a-InGaZnO4 (cooling rate 3 K/ps), O atom (bonded to 3 In and 1 Ga; 3.88 Å from the defect) at interstitial H (charge +1; as a hydroxyl; nearest metals Ga at 2.5 Å, Ga at 2.6 Å, In at 2.6 Å, In at 2.7 Å and In at 2.7 Å) / r2SCAN (remark: such values missed their lab check; a learned potential made the glass) / ¹⁷O quadrupole coupling C_Q (eQV_zz/h): 4.39 MHz / quadrupolar asymmetry parameter ηQ: 0.43